Calculated properties

| Formula | Space group | Functional | Reflectivity at 450 nm [%] | Reflectivity at 550 nm [%] | Reflectivity at 633 nm [%] | Reflectivity at 650 nm [%] |
|---|---|---|---|---|---|---|
| La3Rh2In3 | C2/m, monoclinic | r2SCAN meta-GGA | 44 | 53 | 55 | 54 |
| NbIr | P4/mmm, tetragonal | r2SCAN meta-GGA | 61 | 57 | 52 | 51 |
| ordered W0.4Mo0.6 | I4/mmm, tetragonal | r2SCAN meta-GGA | 58 | 56 | 58 | 58 |
| Zr2Co2Pd | P4/mbm, tetragonal | r2SCAN meta-GGA | 53 | 57 | 59 | 58 |
| Ni2MnGe | Cmcm, orthorhombic | r2SCAN meta-GGA | 47 | 50 | 51 | 51 |
| In4Ge | C2/m, monoclinic | r2SCAN meta-GGA | 85 | 83 | 83 | 82 |
| YScB4 | P6/mmm, hexagonal | r2SCAN meta-GGA | 37 | 34 | 38 | 37 |
| Sr2PtZn | P21/m | r2SCAN meta-GGA | 41 | 52 | 48 | 47 |
| LaNi4Zn | P-6m2, hexagonal | r2SCAN meta-GGA | 51 | 60 | 61 | 62 |
| Ba3Ag2Sn7 | Cmmm, orthorhombic | r2SCAN meta-GGA | 53 | 57 | 60 | 61 |
| LaNi4P12 | Im-3, cubic | r2SCAN meta-GGA | 49 | 49 | 53 | 53 |
| tetragonal BaNi2As2 | I4/mmm, tetragonal | r2SCAN meta-GGA | 30 | 33 | 40 | 42 |
| SrCa4Rh | Immm | r2SCAN meta-GGA | 46 | 53 | 62 | 64 |
| Sc4AsTe2S | P2/m, monoclinic | r2SCAN meta-GGA | 27 | 31 | 37 | 38 |
| CuMn2O6 | P-31m, trigonal | r2SCAN+U | 28 | 31 | 30 | 30 |
| LaZn3Ga2 | C2/m, monoclinic | r2SCAN meta-GGA | 60 | 59 | 59 | 59 |
| Au4InGe | C2/m, monoclinic | r2SCAN meta-GGA | 65 | 67 | 70 | 70 |
| Hf2ZrZnN | Cmcm, orthorhombic | r2SCAN meta-GGA | 45 | 50 | 51 | 52 |
| YbNi2Ge2 | I4/mmm, tetragonal | r2SCAN meta-GGA | 38 | 40 | 49 | 52 |
| LiNi4Cd | F-43m, cubic | r2SCAN meta-GGA | 55 | 61 | 65 | 65 |
| Sc3CSeF | P21/m | r2SCAN meta-GGA | 29 | 30 | 25 | 25 |
| LaZrRh2 | P4/mmm, tetragonal | r2SCAN meta-GGA | 41 | 51 | 55 | 56 |
| CaZr2Ir2 | I4/mmm, tetragonal | r2SCAN meta-GGA | 39 | 42 | 41 | 42 |
| NbMnRuSn | F-43m, cubic | r2SCAN meta-GGA | 52 | 51 | 50 | 50 |